Calculations on O16Se3Te5 (Pm) with HSE06+D3(BJ) (remark: doubtful: the cell isn't fully relaxed) yield a ΔHf of -0.84 eV/atom.